formula	space group	case	theory	remark	substitution energy [eV]
Zr5Al3N	P63/mcm	P substituting for N, 1 in 4	PBEsol	-	1.38
MnBiNbO$_{5}$	P1, no. 1	Cd replacing Bi, 1 in 4	BEEF-vdW	doubtful: it includes the strain energy of another functional's geometry	0.58
MgCd$_{4}$S$_{2}$Se$_{3}$	Cm, no. 8	Zn replacing Cd (site 2 of 4), 1 in 12	PET-OMAD-S (machine-learned potential)	-	-0.15
PbS	P2$_{1}$/m, no. 11	Sn replacing Pb (6-fold site), 1 in 16	MS0	doubtful: it includes the strain energy of another functional's geometry	0.21
SrB4O7	Pmn21	N substituting for O (site 3 of 4), 1 in 28	r2SCAN	doubtful: the cell isn't fully relaxed	5.16
ordered Sc$_{0.5}$Al$_{0.5}$N	Pm, no. 6	Ga replacing Al (site 3 of 4), 1 in 8	r²SCAN+D3(BJ)	-	1.95
SrCu4As2	P42/mnm	Ag substituting for Cu, 1 in 16	HSE06	-	0.15
hexagonal Ni$_{3}$In	-	Au replacing Ni, 1 in 18	r2SCAN	-	0.19
VSiSb	P4/nmm	Nb substituting for V, 1 in 8	HSE06	-	-0.28
Ti$_{4}$Cu$_{2}$O	Fd$\bar{3}$m, no. 227	Ir replacing Cu, 1 in 8	PBEsol	-	-1.44
CuAsSe	Pnma, no. 62	Ge replacing As, 1 in 8	r²SCAN+SOC	doubtful: it includes the strain energy of another functional's geometry	-0.19
C49-TiSi$_{2}$	-	Pt replacing Si (12-fold site), 1 in 20	PBEsol	-	0.09
InRhF$_{6}$	R$\bar{3}$, no. 148	Co replacing Rh, 1 in 4	r2SCAN	-	-1.26
ZrNb$_{5}$N$_{6}$	P$\bar{6}$m2, no. 187	O replacing N (site 1 of 3), 1 in 24	GAM	doubtful: it includes the strain energy of another functional's geometry	-1.39
zincblende MgTe	-	Cl replacing Te, 1 in 16	LDA	doubtful: it includes the strain energy of another functional's geometry	0.26
CrMnFeGa	F$\bar{4}$3m, no. 216	Cu replacing Mn, 1 in 8	PBEsol	-	0.61
AgAlTe$_{2}$	I$\bar{4}$2d, no. 122	Cd replacing Al, 1 in 8	r²SCAN+D3(BJ)+SOC	doubtful: it includes the strain energy of another functional's geometry	0.86
Pt2PdGe	Fmmm	Sn substituting for Ge, 1 in 8	MS-PBEl	doubtful: it includes the strain energy of another functional's geometry	0.10
Ba2SrTi3O9	Cm	K substituting for Ba, 1 in 4	PBEsol	-	4.39
LiBa$_{5}$Nb$_{4}$O$_{15}$	R$\bar{3}$m, no. 166	W replacing Nb (3-fold site), 1 in 4	LDA	doubtful: it includes the strain energy of another functional's geometry	1.45
Rh2CuAl	Fm-3m	Pt substituting for Cu, 1 in 8	r2SCAN	-	0.61
Hf$_{4}$FePt	P4/mcc, no. 124	Os replacing Fe, 1 in 4	PBEsol	-	-0.29
mullite-type Bi$_{2}$Al$_{4}$O$_{9}$	-	Zn replacing Al (6-fold site), 1 in 8	PBEsol	-	6.03
Y6Co2Zn	Immm	Fe substituting for Co (9-fold site), 1 in 8	r2SCAN	doubtful: the cells may be in different spin or electronic states, so their differences needn't come from the stated change	-0.03
Sr2Pd4Zn5	Fmmm	In substituting for Zn (site 3 of 3), 1 in 15	BEEF-vdW	doubtful: it includes the strain energy of another functional's geometry	0.28
Sn4S3Se5	P3m1	I substituting for Se (site 2 of 5), 1 in 15	r²SCAN+D3(BJ)	doubtful	0.27
NbMo$_{3}$S$_{4}$Se$_{4}$	Pmm2, no. 25	Sb replacing Se (next to 3 Mo), 1 in 8	r²SCAN+D3(BJ)	-	1.98
fct CoPt	-	Lu replacing Pt, 1 in 16	r2SCAN	-	-0.20
Na$_{3}$CrH$_{6}$	R$\bar{3}$, no. 148	Mn replacing Cr, 1 in 7	LDA	doubtful: it includes the strain energy of another functional's geometry	0.09
FeAl$_{6}$	Cmcm, no. 63	Zn replacing Al (site 2 of 3), 1 in 24	PET-OMat-S (machine-learned potential)	-	0.04
In$_{3}$Ga$_{3}$P$_{2}$Sb$_{4}$	Cm, no. 8	Al replacing In (site 3 of 3), 1 in 9	BEEF-vdW	doubtful: it includes the strain energy of another functional's geometry	-0.49
Sc$_{4}$AsSbBi$_{2}$	P2/m, no. 10	Sn replacing Bi (site 1 of 2), 1 in 8	HSE06	doubtful: it includes the strain energy of another functional's geometry	0.88